DFT results

GaAl4As5 [R3m] | LDA | electron effective mass m* 0.09 m₀
indium vanadate (InVO4) [I41/a], with the lattice vectors of YVO4 | PBEsol | electron effective mass m* 1.05 m₀
CuSbBr2I2 [P2/m], 1.5 GPa | PBE+D3(BJ) (remark: doubtful: the gap is so narrow that the bands may be inverted) | electron effective mass m* 0.40 m₀
SnSi2C3 [I-4m2], +2.4% biaxial strain in the (001) plane | LDA (remark: doubtful) | electron effective mass m* 0.28 m₀
TiSnS4 [Imma] | LAK | electron effective mass m* 0.30 m₀
Cu3VO4 [I-42m] | r2SCAN | electron effective mass m* 0.59 m₀
lanthanum lutetium oxide (LaLuO3) [P3m1] | r2SCAN | electron effective mass m* 1.15 m₀
Sc4AsN3 [Cm] | r2SCAN | electron effective mass m* 0.88 m₀